DFT results

formula; system; functional; remark; result
amorphous SiBCN with 8% H (modelled as Si28B24N54C8H10); reaction B-N + HF → B-F + H-N of one molecule with one B-N bond, at one 1.45 Å bond picked for a low transition state and for a low product, with the attacked B bonded to 3 N, and the leaving N to 1 H and 2 B at angles of 104° and 118° to the bond; PBE0-D3(BJ) on r²SCAN+rVV10 geometries; "barely checked against measurements; the glass is a bond-switching model; this glass's gap and easiest reactions may be those of defects; probably about 0.2 eV too low, to judge by coupled cluster on molecules; the highest of 2 saddles; the attacked bond doesn't fully break"; "transition-state energy (relative to the free gas and the empty glass) -0.48 eV; activation barrier (from the molecule's lowest state beside the bond) 0.14 eV"
elemental silicon-I; substitutional Be impurity, charge -1, spin 1/2, about C3v symmetry, nucleus: Si with 1 Be at 2.20 Å and 3 Si at 2.35 to 2.37 Å, 3.65 Å from the atom with the most spin, mean of 3 alike; r²SCAN on HSE06 geometries; probably depends on the cell's size; net spin on the atom (in its Voronoi cell) 0.022 electrons
methylated a-SiO2 (SiOCH model) with 2.8 Si-CH3 and 1.4 OH per nm²; "(2,4-dimethylpentadienyl)(ethylcyclopentadienyl)ruthenium adsorbed on a full inhibitor layer of (dimethylamino)trimethylsilane (bound by SiMe3(NMe2) + H* → SiC3H9* + C2H7N; 0.7 per nm²), 1.45 nm² supercell"; r²SCAN+rVV10; "not checked against measurements; one patch of a glass that a learned potential made; the slab may have a lower form"; molecular adsorption energy (negative if bound) -0.70 eV
amorphous indium gallium zinc oxide with an atomic ratio of In:Ga:Zn = 2:2:1; O atom (bonded to 2 In, 1 Ga and 1 Zn at 2.00 to 2.17 Å), defect-free quenched configuration #5; LAK on r²SCAN geometries; "such values missed their lab check; a learned potential made the glass"; quadrupole coupling C_Q of ¹⁷O 1.46 MHz